the reaction H2* → 2 H* on Mo(110) precovered with 1.7 PhMe per nm², 1.75 nm² cell by optB88-vdW//rev-vdW-DF2 (remark: the same calculation in rev-vdW-DF2 missed its lab check on clean surfaces' barriers; the search may have missed a lower arrangement of the layer; the clean surface's cell may differ in width) → energy of the transition state less that on the clean surface, both relative to the gas 0.01 eV
reaction Ir(MeCp)(cod)* → Ir(MeCp)* + cod* on Ir(211) precovered with 7.7 NH per nm², 1.82 nm² cell, cod: 1,5-cyclooctadiene by rev-vdW-DF2 (remark: this method missed its lab check on clean surfaces' barriers; DFT didn't follow the whole path; it binds differently on the clean surface; the clean surface's value is doubtful) → energy of the transition state less that on the clean surface, both relative to the gas 4.18 eV
elementary step AlH(CH3)2* → Al(CH3)2* + H* on RuAl(100) (Al termination) with acac pre-adsorbed at 2.5 per nm², 1.61 nm² cell, acac: acetylacetonate by r2SCAN+rVV10//rev-vdW-DF2 (remark: the same calculation in rev-vdW-DF2 missed its lab check on clean surfaces' barriers; the barrier may be too high, as the path starts above the reactants' lowest state; the layer rearranges into a higher form than its reference, and a lower one may exist; the clean surface's cell may differ in width) → energy of the transition state less that on the clean surface, both relative to the gas 0.82 eV
reaction Ru(C6H6)(tmm)* + O* → Ru(CH2C(CH)CH2)(C6H6)* + OH* on Ru(0001) precovered with 10.1 O per nm², 1.59 nm² cell, tmm: trimethylenemethane by optB88-vdW//rev-vdW-DF2 (remark: the same calculation in rev-vdW-DF2 missed its lab check on clean surfaces' barriers; the clean surface's cell may differ in width) → energy of the transition state less that on the clean surface, both relative to the gas 0.82 eV
reaction SiCl4* → SiCl3* + Cl* on Si-terminated C54-TiSi2(111) precovered with 3.3 (Cp) per nm², slab area 1.82 × 10⁻¹⁴ cm² per cell by RPBE//rev-vdW-DF2 (remark: the clean surface's cell may differ in width) → energy of the transition state less that on the clean surface, both relative to the gas 1.15 eV
the reaction Si3H8* → SiH3SiHSiH3* + H* on Co/Si-terminated CoSi(100) precovered with 1.9 (Cp) per nm², 1.56 nm² cell by r2SCAN+rVV10//rev-vdW-DF2 (remark: the same calculation in rev-vdW-DF2 missed its lab check on clean surfaces' barriers; the slab's lower magnetic state isn't used; the clean surface's cell may differ in width; the clean surface's value is doubtful) → energy of the transition state less that on the clean surface, both relative to the gas 0.46 eV
reaction Si2Cl6* → SiCl2SiCl3* + Cl* on Ni-terminated δ-Ni2Si(100) (axes b < a < c) precovered with 3.8 CO per nm², slab area 1.05 × 10⁻¹⁴ cm² per cell by optB88-vdW//rev-vdW-DF2 (remark: the same calculation in rev-vdW-DF2 missed its lab check on clean surfaces' barriers; the layer rearranges into a higher form than its reference, and a lower one may exist; DFT didn't follow the whole path; it binds differently on the clean surface; the clean surface's value is doubtful) → energy of the transition state less that on the clean surface, both relative to the gas 0.44 eV
reaction Rh(EtCp)(chd)* → Rh(EtCp)* + chd* on Rh(211) precovered with 7.9 O per nm², 1.78 nm² cell, chd: 1,3-cyclohexadiene by r2SCAN+rVV10//rev-vdW-DF2 (remark: the same calculation in rev-vdW-DF2 missed its lab check on clean surfaces' barriers; the layer rearranges into a higher form than its reference, and a lower one may exist; the slab's lower magnetic state isn't used; it binds differently on the clean surface) → energy of the transition state less that on the clean surface, both relative to the gas 2.33 eV